{"compound": "monoclinic Br1 Ca1 I2 K1", "space_group": "P2₁/m, No. 11", "system": "(0 1 0) face, 9.2 Å film", "method": "GGA-PBEsol", "surface energy [J/m^2]": 0.20}
{"compound": "PdNi7", "space_group": "Fm-3m", "system": "Au substituting for Pd, 1 in 4", "method": "optPBE-vdW", "remark": "doubtful", "net spin magnetic moment per cell [μB]": 17.45}
{"compound": "orthorhombic Mo8 Ta1 Ti3", "space_group": "Immm, No. 71", "method": "r²SCAN+SOC", "remark": "doubtful: it includes the strain energy of another functional's geometry", "ΔH_f [eV per atom]": -0.16}
{"compound": "rhombohedral Hf14 Ir20 Pd1 Sc14", "space_group": "R3, No. 146", "method": "HSE03", "mean density of states in a window of roughly ±0.4 eV centred on E_F [states/eV per atom]": 0.278}